First-principles data

| compound | space group | case | functional | remark | result |
|---|---|---|---|---|---|
| TiPt3Au2 | Cmmm | - | HISS+SOC | - | calculated band gap 0.0 eV |
| α-CsPbI3 | Pm-3m | - | DFT-r2SCAN | - | calculated smallest direct gap 1.728 eV |
| MnFe3C4 | Pmm2 | on the lattice of MnFe3B4 | DFT-PBEsol | doubtful: a control may not isolate what it is meant to, or may not be quite as described | density of states within about 0.2 eV of the Fermi level 0.601 states/eV per atom; spin polarisation near the Fermi level -30.28 %; largest spin moment on one atom 1.830 μB; magnetocrystalline anisotropy (positive for an easy axis) 0.026 meV/atom; magnetocrystalline anisotropy per volume (positive for an easy axis) 0.531 MJ/m³; orbital moment of the most magnetic element -0.011 μB |
| HfSc2Ga4 | Immm | - | SevenNet-0 (machine-learned potential) | - | bulk modulus 100 GPa |